At the HSE06 level, Cr2ZrS4 (C2/m) (spins ferromagnetic) shows a largest local spin magnetic moment μ_spin of 3.414 μB.
At the r2SCAN+D3(BJ) level, C₁₈H₂₄N₂O₄ (P-1) (remark: doubtful) shows an effective mass of electrons of 3.26 m_e.
According to ωB97X, ordered Cu₂Cd₀.₅Hg₀.₅Cl₄ (Amm2) (in the unit cell of Cu₄CdHgBr₈) has a calculated E_gap of 6.79 eV.
According to WC, Ni6HfGe4 (P-6m2) has an atomic volume of 13.0 Å³ per atom.
At the r²SCAN level, VSi₂C₃ (Cmc2₁) shows a magnetic moment of 0.17 μ_B/atom.
At the r2SCANh+SOC level, HfCl₂ (Fmm2) shows a calculated E_gap of 1.40 eV.
At the rMS-RPBEl level, LaTa₂Ge₂ (I4/mmm) shows a DOS near E_F (about ±0.2 eV) of 0.323 states/eV per atom.
At the PET-MAD-S 1.6+D3(BJ) (machine-learned potential) level, Na₂PdCl₆ (R-3) shows a lowest optical phonon frequency at Γ (imaginary shown as negative) of 47.53 1/cm.